Calculated properties

With rev-vdW-DF2 on r2SCAN+rVV10 geometries, we obtain for one He atom in amorphous phase of Y$_{2}$Si$_{2}$O$_{7}$ (at one cell's bottleneck, in a ring of 3 Y and 3 O atoms, centred 1.88 Å from the nearest atom of the undisturbed glass, closest contact He to O 2.09 Å) (remark: not checked against measurements; a learned potential made the glass; bonds of the glass change) an E$_{TS}$ − E$_{gas}$ for permeation (TS: highest point of the easiest path through the glass, gas: free-gas reference state) of 1.32 eV and an activation energy for diffusion, from the most stable site to the top of the easiest path through the glass of 1.25 eV.
Calculations on anatase TiO$_{2}$ co-doped with 1 La and 1 V on Ti sites per 16 formula units (lowest arrangement found, stress-free, space group P1, the ideal anatase cell's axes a ≤ b) with DFT (LDA) (remark: the same calculation in r2SCAN+rVV10 missed its lab check; the cell is polar, so this may be a frozen ferroelectric's response) yield an ω$_{soft}$ (E ∥ a) of 62 cm^-1, a soft-mode frequency along the b axis of 275 cm^-1, a soft phonon frequency for polarization along c of 319 cm^-1, a fraction of the a-axis ionic permittivity due to the soft mode of 0.54, a soft-mode dielectric strength normalised to the sum over all polar phonons (E ∥ b) of 0.19 and a fractional soft-mode contribution to ε$_{ion}$ along c of 0.15.
With LAK on r2SCAN geometries, we obtain for an O atom (bonded to 1 Ga and 2 Zn; to 1 Ga and 3 Zn without the defect; 2.65 Å from the defect) at an O vacancy (charge 0; the missing O was bonded to 3 Ga; nearest metals Ga at 1.4 Å, Ga at 1.7 Å, Ga at 2.4 Å, Zn at 3.4 Å and Zn at 3.7 Å) in amorphous Ga-Zn oxide (Ga:Zn = 1:2) (remark: such values missed their lab check; a learned potential made the glass; includes a lasting rearrangement of the glass) a ¹⁷O quadrupole coupling C_Q (eQV_zz/h) of 5.32 MHz.
With DD-PBE0 on HSE06 geometries, we obtain for a complex of a substitutional In atom and interstitial Ni in silicon-I (charge 0, spin 1/2, about Cs symmetry, nucleus: Si with 3 Si at 2.33 to 2.35 Å, 1 Ni at 2.35 Å and 1 In at 2.68 Å, 2.35 Å from the atom with the most spin, mean of 2 alike) (remark: the isotropic part lacks core polarization) a ²⁹Si isotropic hf coupling (A$_{xx}$ + A$_{yy}$ + A$_{zz}$)/3 of -8.06 MHz and an A$_{dip}$(²⁹Si) (A∥ = A$_{iso}$ + 2A_dip) of -12.9 MHz.
With r2SCAN+rVV10//rev-vdW-DF2, we obtain for the reaction Hf(CH3O)(MeCp)(CH3)* → Hf(MeCp)(CH3)* + CH3O* on Si-terminated HfSi(210) (axes b < c < a) (remark: the same calculation in rev-vdW-DF2 missed its lab check) a forward barrier E$_{a}$,fwd, referenced to the adsorbed reactant of 1.42 eV.
Calculations on a complex of a C-for-O substitution and a Mg-for-Si substitution in quartz (silica) in P3$_{2}$21, #154 (in its lowest form at each charge) with DFT-r2SCAN (remark: the spin is unsure; its two charges lie on unlike sites or axes; not checked against measurements) yield a (0/−1) acceptor level above the valence band of 4.34 eV.
Calculations on Sc_Si substitutional defect at a 90° Shockley partial with Si core in silicon carbide in F$\bar{4}$3m, #216 (Burgers vector 1/6⟨112⟩, line along ⟨110⟩, glide plane (111), core structure: glide set, with the double-period reconstruction, one defect per 12.3 Å of line) with HSE06 on r2SCAN geometries (remark: not checked against measurements) yield a ground-state charge of the core-segregated defect with E$_{F}$ at the middle of the band gap of 1 e, an equilibrium charge state q in the bulk for E$_{F}$ = E$_{VBM}$ + E$_{g}$/2 of -1 e, a charge transition level ε(+1/0) at the dislocation core, relative to the bulk VBM of 1.48 eV, a charge transition level ε(0/-1) at the dislocation core, relative to the bulk VBM of 1.78 eV and an ε(0/-1) − E$_{VBM}$ in the bulk of 0.57 eV.
Calculations on an adlayer of dmap on Al/Cu-terminated η2-CuAl(001) (axes b < c < a) (1.48 nm² cell, dmap: 1-dimethylamino-2-propoxide) with r2SCAN+rVV10//rev-vdW-DF2 (remark: not checked against measurements; lies above a mixture of thinner and denser layers in rev-vdW-DF2) yield a ⟨ΔE$_{f}$⟩ per adsorbate at 3.4 nm⁻² vs. CH$_{4}$(g), H$_{2}$O(g), NH$_{3}$(g), H$_{2}$(g) of 3.37 eV.